tetragonal Al₃Nb in I4/mmm, tetragonal, Zn impurity, rich limits set by the pure elements or spontaneous vacancies, ignoring other compounds by r2SCAN meta-GGA (remark: this method missed its lab check) -> equilibrium activation energy Q for diffusion via Al vacancies in the Nb-rich limit, measured from its lowest-energy site 3.08 eV, activation energy for Al-vacancy-mediated diffusion at equilibrium under Al-rich conditions, referenced to the most stable site 3.72 eV